Calculated properties

orthorhombic Ba₂Pt₅Au₅ (space group Pmmm, No. 47) | HLE17 | D(E) averaged from about 0.4 eV below to about 0.4 eV above E_F 0.305 states/eV per atom
2H-TaSe2 (space group P63/mmc) | GGA-PBEsol | D(E) averaged from about 0.4 eV below to about 0.4 eV above E_F 0.659 states/eV per atom
monoclinic Sc₆GeSe₂S₃ (space group C2/m, No. 12), substitutional zirconium impurity at the scandium site (Zr_Sc) (site 2 of 2), 1 in 18 | GGA-PBEsol | D(E) averaged from about 0.4 eV below to about 0.4 eV above E_F 0.434 states/eV per atom
tetragonal Ti₄ZnGa₁₁ (space group P4mm, No. 99), substitutional niobium impurity at the titanium site (Nb_Ti) (site 3 of 4), 25% Nb | HISS | D(E) averaged from about 0.4 eV below to about 0.4 eV above E_F 0.207 states/eV per atom
hexagonal Hf₄SiN₃ (space group P6₃/mmc, No. 194) | HSE | D(E) averaged from about 0.4 eV below to about 0.4 eV above E_F 0.306 states/eV per atom
ScCu2O4 (space group C2/c) | HSE | D(E) averaged from about 0.4 eV below to about 0.4 eV above E_F 0.000 states/eV per atom | largest local magnetic moment (spin contribution) 0.703 μB
hexagonal Mg₃Sc₃Rh₂ (space group P6̄2m, No. 189) | rev-vdW-DF2 | D(E) averaged from about 0.4 eV below to about 0.4 eV above E_F 0.747 states/eV per atom
NiRh3Al8 (space group Pm-3m) | r²SCAN | D(E) averaged from about 0.4 eV below to about 0.4 eV above E_F 0.432 states/eV per atom | ΔE_mix vs. Fm3̄m RhAl₂ and Fm3̄m NiAl₂ 6.713 meV/atom
monoclinic ordered Zr₀.₅Ti₀.₅Se₂ (space group P2/m, No. 10), substitutional tin impurity at the selenium site (Sn_Se) (next to 1 Ti and 2 Zr), 1 in 16 | rVV10 | D(E) averaged from about 0.4 eV below to about 0.4 eV above E_F 0.565 states/eV per atom
hexagonal AlSb (space group P6₃/mmc, No. 194) | OFR2 | D(E) averaged from about 0.4 eV below to about 0.4 eV above E_F 0.375 states/eV per atom
tetragonal Co₈Ga₇Ni (space group I4/mmm, No. 139), close pair | r²SCAN | D(E) averaged from about 0.4 eV below to about 0.4 eV above E_F 0.607 states/eV per atom | spin polarization near E_F -11.07 % | total spin magnetic moment of the cell 11.89 μB | largest local magnetic moment (spin contribution) 1.141 μB
tetragonal WRuNi₂ (space group P4/mmm, No. 123) | r²SCAN | D(E) averaged from about 0.4 eV below to about 0.4 eV above E_F 0.715 states/eV per atom
hexagonal RhZn₂Ga (space group P6₃/mmc, No. 194), neutral rhodium on the gallium site (Rh_Ga), 32-atom cell | r²SCAN | D(E) averaged from about 0.4 eV below to about 0.4 eV above E_F 0.355 states/eV per atom
MgLa2Ni3Sb4 (space group P-4m2), neutral Sb interstitial, 30-atom cell | HSE | D(E) averaged from about 0.4 eV below to about 0.4 eV above E_F 0.314 states/eV per atom
trigonal ordered PtS₀.₄Se₀.₆Te (space group P3m1, No. 156), substitutional phosphorus impurity at the tellurium site (P_Te) (site 4 of 5), 1 in 15 | HISS | D(E) averaged from about 0.4 eV below to about 0.4 eV above E_F 0.156 states/eV per atom
triclinic TiSn₃S₅Se₃ (space group P1, No. 1), neutral missing sulfur atom (v_S) (site 2 of 5), 24-atom cell | LDA | D(E) averaged from about 0.4 eV below to about 0.4 eV above E_F 0.167 states/eV per atom